Ba4As (Pm-3m), Ge substituting for As (GeAs), with 25% germanium / DFT-PBEsol (remark: doubtful) / near-Fermi-level density of states (DOS, window half-width ≈ 0.4 eV): 1.298 states/eV per atom
In2AgNi3 (P-6m2), Zn substituting for In (ZnIn) (6-fold site), 1 of 12 replaced / r²SCAN+rVV10+SOC / near-Fermi-level density of states (DOS, window half-width ≈ 0.4 eV): 0.753 states/eV per atom
RuPdGa2 (Fm-3m), (110) surface, 8.5 Å film / r²SCAN+SOC / theoretical energy band gap: 0.00 eV
FeMnSr2O6 (P4/mmm), neutral Mn on the Fe site (MnFe), cell size N_atoms = 40 / DFT (LDA) / near-Fermi-level density of states (DOS, window half-width ≈ 0.4 eV): 0.498 states/eV per atom / spin polarization near the Fermi level: 47.76 % / net magnetic moment of the simulation cell (spin only): 24.74 μB / largest atomic spin magnetic moment: 2.631 μB
ZnSrCl4 (I41/a), (001) surface, d_slab = 3.6 Å / SG4 / theoretical energy band gap: 4.66 eV
ordered In0.5Ga0.5S0.5Se0.5 (P3m1), two-dimensional crystal, 2L / PET-OMAD-S+D3(BJ) (machine-learned potential) / cleavage energy: 0.50 J m⁻²
Sn2InMg9 (P4/mmm), Tl substituting for In (TlIn), 1 of 4 replaced / DFT-PBEsol / near-Fermi-level density of states (DOS, window half-width ≈ 0.4 eV): 0.390 states/eV per atom
VMnYSi2 (I-4m2), neutral Si on the Mn site (Si_Mn), 25-atom supercell, elemental reference states / SevenNet-0 (machine-learned potential) / energy of formation: 0.36 eV
UOTe (P4/nmm), neutral U vacancy, 24-atom cell / DFT-PBEsol (remark: doubtful) / near-Fermi-level density of states (DOS, window half-width ≈ 0.4 eV): 1.501 states/eV per atom / spin polarization near the Fermi level: 83.15 %
AgSc3Mg4 (P4/mmm), (110) surface, d_slab = 12.3 Å / DFT-HSE06 / near-Fermi-level density of states (DOS, window half-width ≈ 0.2 eV): 0.670 states/eV per atom
MnAg2GeS4 (I-4), neutral Cu interstitial (Cu_i), 32-atom supercell, elemental reference states / r²SCAN+rVV10 / energy of formation: 1.54 eV
NiNb2 (I4/mcm), (100) surface, d_slab = 12.3 Å / DFT-PBEsol / near-Fermi-level density of states (DOS, window half-width ≈ 0.2 eV): 1.170 states/eV per atom